First-principles data

crystal	space group	system	functional	remark	result
MnP-type tungsten phosphide	-	after r2SCAN structural relaxation, unit cell with b < a < c	PBEsol	-	⟨v_F⟩ 4.50 ×10⁵ m/s
Si(001)-(2×1) with SB steps having rebonded edges and H passivation away from the reaction site	-	reaction SiCl4(g) → SiCl3* + Cl* (dissociative adsorption) at the two atoms of the upper terrace's last dimer (bare Si and bare Si), A = 4.73 nm² per surface cell	transition-state theory on rev-vdW-DF2//r2SCAN+rVV10	r2SCAN+rVV10 missed its lab check on barriers; a barrierless path may exist	log10 of the surface reaction rate constant in s⁻¹, starting from the adsorbed state, at 800 °C 10.5; log10 of the surface reaction rate constant in s⁻¹, starting from the adsorbed state, at 1000 °C 10.8
cubic TiN (titanium nitride)	Fm-3m	Zn incorporated on the Ti sublattice	PBEsol on r2SCAN geometries	not checked against measurements	Zn impurity formation energy, referenced to bulk Zn and bulk Ti 4.24 eV
gaseous MgCp(NEt2)	-	-	PBE0-D3(BJ)	-	electric dipole moment 0.50 D; highest occupied molecular orbital (HOMO) energy -5.14 eV; theoretical HOMO–LUMO gap 4.82 eV; zero-point correction 580.4 kJ/mol; standard molar entropy at 298 K 470 J/(mol K); strongest infrared absorption peak, harmonic wavenumber 802 1/cm